Simulation summary

crystal	symmetry	system	method	remark	result	lab value
(11-20)-oriented ordered AgCl0.5Br0.5 surface	R-3m	8.1 Å slab	PBE	-	E_vac − E_VBM 5.78 eV	-
Sc3CoC4	Immm	(010) surface, 6.4 Å film	PBE	-	density of states within about 0.2 eV of the Fermi energy 0.665 states/eV per atom	-
SiTeS	I2_12_12_1	-	PBEsol	-	max. Γ phonon freq. (computed cell) 500.6 cm^-1; energy of mixing ΔE_mix (reference states: SiS2 and SiTe2, both in space group I-42d) 30.07 meV/atom	-
ordered Sn0.2Si0.3Ge0.5	Cm	neutral tin on the germanium site (SnGe) (site 3 of 3), 30-atom simulation cell	HSE06@PBE	-	calculated widest DOS gap near the Fermi level EF 0.778 eV; calculated E_LUMO − E_HOMO 0.778 eV	-
(010)-oriented KLiAu2S2 surface	Amm2	11.7 Å slab	PBE	doubtful: the cells may differ in a second way, such as a distortion that only some of them made, so their differences needn't come from the stated change	average nearest-neighbor distance 2.481 angstrom; separation of the film's two opposite outermost atomic planes 9.481 angstrom; closest atom–atom distance 2.324 angstrom	-
(11-20)-oriented ordered AlAs0.5Sb0.5 surface	R3m	10.5 Å slab	HSE06	-	EA 4.34 eV	-
(110)-oriented rock-salt titanium nitride surface	-	8.9 Å slab	PW91	-	calculated bandgap energy 0.00 eV	bulk TiN (rock-salt (B1), Fm-3m): band gap 0 eV (a metal, no gap)
L10 NiFe	P4/mmm	(110) surface, 8.9 Å film	PBEsol	doubtful: it includes the strain energy of another functional's geometry	specific surface energy 2.97 J m-2	-
TiTaNbC3	P3m1	-	LDA	-	lowest optical phonon frequency at Γ (imaginary shown as negative) 121.0 cm^-1	-
TaNbN	P4/nmm	-	PBEsol	-	density of states within about 0.2 eV of the Fermi energy 0.566 states/eV per atom	-
(010)-oriented TaNb3AsP3 surface	Cm	6.7 Å slab	optB88-vdW	-	work function Φ 4.90 eV	-
In2GaAl3Sb2As4	Cm	-	r2SCAN	-	volume per atom 26.7 Å³/atom	-
CsKNa2Se2	P-4m2	-	HSE06	-	calculated bandgap energy 2.40 eV	-
Y2O3 (yttrium oxide)	R-3c	(0001) slab, 7.6 Å slab	HSE06@PBE	-	calculated bandgap energy 4.13 eV	bulk Y2O3 (Ia-3): band gap 5.5 eV
(100)-oriented TiNbO4 surface	I-4m2	7.8 Å slab	r2SCAN	-	specific surface energy 0.81 J m-2	-
Y2Sc2InN5	C2/m	-	PET-OMat-S (machine-learned potential)	-	lowest optical phonon frequency at Γ (imaginary shown as negative) 113.6 cm^-1	-
wurtzite CdS	P63mc	(11-20) surface, 10.5 Å film	PBE	-	EA 4.35 eV	CdS (P63mc): electron affinity 4.5 eV
ordered Sn0.5Ge0.5	R-3m	substitutional antimony on the tin site (SbSn), 1 out of 14	optB88-vdW	-	density of states within about 0.4 eV of the Fermi energy 0.198 states/eV per atom	-
TaTi3Si4	Pmmm	neutral titanium-site vacancy (VTi) (site 1 of 3), supercell size: 32 atoms, reference: pure elements	PBE	doubtful: it includes the strain energy of another functional's geometry	defect formation enthalpy ΔHf 1.72 eV	-
Ga6P3SbAs2	Pm	-	r2SCAN	-	hole eff. mass (directional harmonic avg.) 0.176 m₀; energy of mixing ΔE_mix (reference states: Ga2PAs and Ga2PSb, both in space group Pm) 13.10 meV/atom	-
(001)-oriented tetragonal tungsten disilicide surface	-	3.9 Å slab	revPBE	-	work function Φ 4.36 eV	WSi2 (I4/mmm): work function 4.7 eV (approximate mid-value of reported values)
CdIn2Se2S2	C2	-	PBEsol+D3(BJ)	-	calculated bandgap energy 1.12 eV	CdIn2Se2S2 (phase not stated): band gap 1.95 eV (298 K)
HfTa3	Cmmm	(010) surface, 7.1 Å film	PBE	-	density of states within about 0.2 eV of the Fermi energy 1.572 states/eV per atom	-
Ag4GeCS6	Cm	-	r2SCAN	doubtful: the cell and its end members may not have kept one structure	energy of mixing ΔE_mix (reference states: Ag2GeS3 and Ag2CS3, both in space group Cmc21) 47.39 meV/atom	-
FeSi-type RuSi	P213	(001) surface, 9.4 Å film	HSE06	-	work function Φ 4.82 eV	-
BaSeO3 (barium selenite)	P2_1/m	(010) slab, 8.5 Å slab	r2SCAN	-	calculated bandgap energy 3.96 eV	-
(100)-oriented epsilon-Ag3Sn surface	Pmmn	7.2 Å slab	WC	-	density of states within about 0.2 eV of the Fermi energy 0.293 states/eV per atom	-
hcp Co	P63/mmc	(10-10) surface, 13.0 Å film	SevenNet-l3i5 (machine-learned potential)	-	specific surface energy 1.95 J m-2	Co (β (HCP), P63/mmc): mean surface energy 2.1 J/m²
(100)-oriented KCoMnAs2 surface	I-4m2	5.7 Å slab	PW91	-	density of states within about 0.2 eV of the Fermi energy 0.486 states/eV per atom; max. atomic spin moment ms 3.370 μ_B	-
Ni6AsP2	P-6	-	MACE-MPA-0 (machine-learned potential)	-	Voigt–Reuss–Hill shear modulus 41.96 GPa; E_VRH 116.5 GPa; max. Γ phonon freq. (computed cell) 390.6 cm^-1; energy of mixing ΔE_mix (reference states: Ni2P and Ni2As, both in space group P-62m) -18.27 meV/atom; polycrystalline Poisson's ratio ν (Hill average) 0.389; speed of sound (longitudinal, polycrystalline) 5.429 km/s	-
(11-20)-oriented Ge4SiC3 surface	P3m1	6.7 Å slab	PW91	-	density of states within about 0.2 eV of the Fermi energy 0.234 states/eV per atom	-
Zn2SSe	Pmc21	(010) surface, 20.5 Å film	LDA	-	specific surface energy 0.56 J m-2	-